According to harmonic transition-state theory on r2SCAN+rVV10//rev-vdW-DF2, the surface reaction Si3H8(ad) → SiH3SiH2SiH2(ad) + H(ad) on the Si termination of C54-TiSi2(111) in the presence of 15.4 preadsorbed F atoms per nm² (1.36 nm² cell) (remark: the same calculation in rev-vdW-DF2 missed its lab check on clean surfaces' barriers; the layer has a lower arrangement that the search missed; the surface itself rearranges; counts from the reactant's rearranged layer; may include a further rebuilding of the surface) has a log10 of the reaction probability per collision from the gas (300 °C, if the layer doesn't block it) of -15.1.